DFT results

* reaction Ru(PhEt)(chd)* → Ru(cyclo[CH2CHCHCHCHCH])(PhEt)* + H* on Ru(0001) precovered with 5.0 H per nm², 1.59 nm² cell, PhEt: ethylbenzene, chd: 1,3-cyclohexadiene: rev-vdW-DF2 (remark: the search may have missed a lower arrangement of the layer) breaking C-H bond distance at the TS 1.58 angstrom, transition-state imaginary-mode wavenumber with immobile slab atoms, sign dropped 873 cm⁻¹, q$_{Bader}$(ads) at the TS -0.03 e, ZPE correction to the forward barrier -0.15 eV
* CCHCHCHCCH$_2$CH$_2$CO(a) → CCHCHCHCCHCH$_2$CO(a) + H(a) on the Rh(211) facet: rev-vdW-DF2 breaking C-H bond distance at the TS 1.55 angstrom, transition-state imaginary-mode wavenumber with immobile slab atoms, sign dropped 825 cm⁻¹, q$_{Bader}$(ads) at the TS -0.99 e, ZPE correction to the forward barrier -0.16 eV
* CH$_3$NH$_2$(a) → CH$_2$NH$_2$(a) + H(a) on the Mo(110) facet: rev-vdW-DF2 breaking C-H bond distance at the TS 1.51 angstrom, transition-state imaginary-mode wavenumber with immobile slab atoms, sign dropped 1039 cm⁻¹, q$_{Bader}$(ads) at the TS -0.31 e, ZPE correction to the forward barrier -0.18 eV
* CH$_2$CH(a) → C$_2$H$_2$(a) + H(a) on the W(110) facet: rev-vdW-DF2 breaking C-H bond distance at the TS 1.23 angstrom, transition-state imaginary-mode wavenumber with immobile slab atoms, sign dropped 206 cm⁻¹, q$_{Bader}$(ads) at the TS -1.13 e, ZPE correction to the forward barrier -0.04 eV
* cleavage of hydrogen from surface-bound CH$_2$NCH$_2$, with CH$_2$NCH and H both staying adsorbed, on tetragonal WSi$_2$(112) terminated by silicon: rev-vdW-DF2 breaking C-H bond distance at the TS 1.56 angstrom, transition-state imaginary-mode wavenumber with immobile slab atoms, sign dropped 861 cm⁻¹, q$_{Bader}$(ads) at the TS -1.86 e, ZPE correction to the forward barrier -0.18 eV
* the reaction CH3N(CH2)CH3* → CH3N(CH)CH3* + H* on Ir(111): rev-vdW-DF2 breaking C-H bond distance at the TS 1.45 angstrom, transition-state imaginary-mode wavenumber with immobile slab atoms, sign dropped 733 cm⁻¹, q$_{Bader}$(ads) at the TS -0.02 e, ZPE correction to the forward barrier -0.16 eV
* (CH$_3$)$_3$CNH$_2$(a) → CH$_3$C(CH$_2$)(CH$_3$)NH$_2$(a) + H(a) on the Ni(111) facet: rev-vdW-DF2 breaking C-H bond distance at the TS 1.57 angstrom, transition-state imaginary-mode wavenumber with immobile slab atoms, sign dropped 920 cm⁻¹, q$_{Bader}$(ads) at the TS -0.05 e, ZPE correction to the forward barrier -0.17 eV
* CH$_3$CHC* → CH$_2$CHC* + H* on the Si-terminated (10-11) surface of hexagonal MoSi$_2$: rev-vdW-DF2 (remark: the surface itself rearranges) breaking C-H bond distance at the TS 1.53 angstrom, transition-state imaginary-mode wavenumber with immobile slab atoms, sign dropped 910 cm⁻¹, q$_{Bader}$(ads) at the TS -1.83 e, ZPE correction to the forward barrier -0.18 eV
* H loss from cyclo[CCCHCHCH]* to the surface, giving cyclo[CCCCHCH]* + H*, on Al/Ir-terminated IrAl(110): rev-vdW-DF2 breaking C-H bond distance at the TS 1.73 angstrom, transition-state imaginary-mode wavenumber with immobile slab atoms, sign dropped 823 cm⁻¹, q$_{Bader}$(ads) at the TS -1.30 e, ZPE correction to the forward barrier -0.16 eV
* cleavage of hydrogen from surface-bound CH$_3$CCH, with CH$_3$CC and H both staying adsorbed, on θ-CuAl$_2$(001) terminated by aluminum: rev-vdW-DF2 breaking C-H bond distance at the TS 1.87 angstrom, transition-state imaginary-mode wavenumber with immobile slab atoms, sign dropped 631 cm⁻¹, q$_{Bader}$(ads) at the TS -2.13 e, ZPE correction to the forward barrier -0.19 eV
* CH$_3$OH_ads → CH$_2$OH_ads + H_ads on aluminum-terminated Al$_3$Ti(110): rev-vdW-DF2 breaking C-H bond distance at the TS 1.51 angstrom, transition-state imaginary-mode wavenumber with immobile slab atoms, sign dropped 1349 cm⁻¹, q$_{Bader}$(ads) at the TS -0.86 e, ZPE correction to the forward barrier -0.17 eV
* reaction Ti(C6H6)2* → Ti(cyclo[CCHCHCHCHCH])(C6H6)* + H* on Si-terminated C54-TiSi2(111) precovered with 15.4 Si per nm², 1.82 nm² cell: rev-vdW-DF2 (remark: the barrier may be too high, as the path starts above the reactants' lowest state; the layer is metastable; the barrier may be too low, as DFT didn't follow the whole path) breaking C-H bond distance at the TS 1.50 angstrom, transition-state imaginary-mode wavenumber with immobile slab atoms, sign dropped 683 cm⁻¹, q$_{Bader}$(ads) at the TS -0.15 e, ZPE correction to the forward barrier -0.15 eV
* the reaction CH3NCH* → CH3NC* + H* on Al-terminated RuAl(100): rev-vdW-DF2 breaking C-H bond distance at the TS 1.89 angstrom, transition-state imaginary-mode wavenumber with immobile slab atoms, sign dropped 548 cm⁻¹, q$_{Bader}$(ads) at the TS -2.35 e, ZPE correction to the forward barrier -0.16 eV